Task: estimate the r2SCAN result for the recoil ejection of F from the surface of Si(100)-(2×1):H surface (initially one H per dimer atom) with HF added at a coverage of 0.8 nm⁻² (F recoil perpendicular to and away from the surface, outermost site, 1 F–Si surface bond, cell area 1.18 nm², 0 K) (remark: this method missed its lab check on differences between elements' cohesive energies).
Answer: frozen-atom removal energy (to take neutral F far away with every atom frozen) 5.96 eV